Simulation summary

one Ag atom adsorbed on θ-TaN(0001) with NH occupying every site of the next N layer by RPBE (remark: the same calculation in r2SCAN+rVV10 missed its lab check on metal adatoms; an idealized termination) => adatom binding energy relative to the free atom (negative = bound) -0.173 eV
wurtzite GaN [P63mc], As on N's site next to B on Ga's site, charge 0, Cs symmetry, local vibrational mode: the highest of 5 by r2SCAN => ¹¹B→¹⁰B isotope shift of the harmonic frequency for the defect's B atom 28.3 cm^-1